Computed values

r2SCAN+U predicts that Na$_2$Fe$_2$MoO$_5$ (P2$_1$, monoclinic) has a theoretical density of 5.02 g/cm³ and a formation energy with respect to competing phases of 18 meV/atom.
r2SCAN gives LiRh6Si4 (P-6m2) a net spin moment of 0.0 μ_B/atom.
HSE06 predicts that Ag$_2$HfF$_6$ (P$\bar{3}$m1, trigonal) has an enthalpy of formation of -2.7 eV per atom.
the learned potential PET-OMATPES, at its own relaxed structure and not DFT's predicts that Ba$_3$Lu$_2$UO$_9$ (P6$_3$/mmc, hexagonal) has a volume V after geometry optimisation with a machine-learned force field of 16.30 Å³/atom, an E$_f$ (MLIP energies, MLIP-relaxed geometries) of -3.538 eV per atom and a MLIP energy above competing phases (MLIP-relaxed structures) of 59 meV/atom.
HSE06 predicts that LiPbOBr (Pnma) has a calculated bandgap of 3.4 eV.
r2SCAN gives MgTiTe$_2$ (P$\bar{3}$m1, trigonal) an atomic volume of 25 Å³/atom.
HSE06 gives Sc2Se2S (Pmmm) a net spin moment of 0.0 μ_B/atom.
HSE06 gives Sr2AlPaO6 (I4/m) a calculated bandgap of 5.4 eV.
r2SCAN+U predicts that Li$_3$MnFe$_2$F$_{12}$ (I4$_1$md, tetragonal) has an enthalpy of formation of -2.9 eV per atom.
r2SCAN+rVV10 predicts that (H$_3$O)$_2$Sr(SO$_4$)$_2$ (C2, monoclinic) has a theoretical density of 2.59 g/cm³, a formation energy with respect to competing phases of 33 meV/atom and a cohesion energy of 4.23 eV per atom.
r2SCAN predicts that Co5Ni3B7 (Pmm2) has a modulus of elasticity in shear of 136.5 GPa and a Young's modulus (Y) of 352 GPa.
r2SCAN gives AgMn$_2$FeSe$_4$ (P$\bar{4}$2m, tetragonal) an atomic volume of 25 Å³/atom.
HSE06 gives Cs2ThF6 (I4/mmm, #139) an atomic volume of 34 Å³/atom.
r2SCAN gives EuNi$_2$ (Fd$\bar{3}$m, cubic) a theoretical density of 9.52 g/cm³, a formation energy with respect to competing phases of -3 meV/atom, a cohesion energy of 3.98 eV per atom and a total DOS at the Fermi energy of 1.25 per eV per atom.
r2SCAN gives Co$_2$TaGa (Fm$\bar{3}$m, cubic) a theoretical density of 11.85 g/cm³, a formation energy with respect to competing phases of -111 meV/atom, a cohesion energy of 5.43 eV per atom and a total DOS at the Fermi energy of 0.18 per eV per atom.
r2SCAN gives K$_2$Nb$_2$MoO$_9$ (P1, triclinic) an atomic volume of 13 Å³/atom.
r2SCAN+rVV10 gives CsNa2P (Fm-3m) a calculated minimum direct energy gap of 1.62 eV.
r2SCAN predicts that ordered K$_{0.2}$Li$_{0.8}$Br (Cc, monoclinic) has a calculated bandgap of 5.2 eV.
r2SCAN gives Tl$_2$RaBaO$_5$ (Cc, monoclinic) an enthalpy of formation of -1.7 eV per atom.
PBE gives CrB-type TaB a theoretical density of 14.02 g/cm³, a formation energy with respect to competing phases of -64 meV/atom, a cohesion energy of 8.01 eV per atom and a total DOS at the Fermi energy of 0.22 per eV per atom. Experimentally, TaB (Cmcm) has a density of 14 g/cm³ (CrB type, pycnometer).
r2SCAN+rVV10 gives Na$_3$La$_3$Mo$_{20}$S$_{46}$ (P1, triclinic) a theoretical density of 4.63 g/cm³, a formation energy with respect to competing phases of 35 meV/atom and a cohesion energy of 5.00 eV per atom.
r2SCAN+U predicts that RbFe2F7 (P4/mmm) has an atomic volume of 16 Å³/atom.
r2SCAN predicts that Sr$_4$Cu$_3$GaO$_8$ (I4/mmm, tetragonal) has a net spin moment of 0.0 μ_B/atom.
r2SCAN gives Si(SeO3)2 (P21) an enthalpy of formation of -1.4 eV per atom.
r2SCAN+U gives CoP4O11 (P21/c) a calculated minimum direct energy gap of 3.89 eV.
PBE predicts that Tb$_2$TiB$_6$ (P6/mmm, hexagonal) has an atomic volume of 11 Å³/atom.
HSE06 predicts that foordite (SnNb$_2$O$_6$) has a calculated minimum direct energy gap of 2.63 eV.
r2SCAN predicts that Li$_2$LaPd$_2$As$_2$ (R$\bar{3}$m, rhombohedral) has a net spin moment of 0.0 μ_B/atom.
r2SCAN+rVV10 predicts that CaCrHO$_2$ (P4$_2$/mnm, tetragonal) has a max. atomic moment of 2.17 μB, a saturation magnetization of 0.00 T and a ferromagnetic stabilization energy relative to the lowest competing magnetic order of -124 meV per magnetic atom.
r2SCAN+U predicts that orthorhombic Li$_3$Co$_2$SbO$_6$ has an atomic volume of 10 Å³/atom.
r2SCAN gives Ca$_{13}$Ni$_2$Zn$_3$ (Immm, orthorhombic) an atomic volume of 32 Å³/atom.
r2SCAN+U+rVV10 gives VO(OH) (Pc) an enthalpy of formation of -2.0 eV per atom.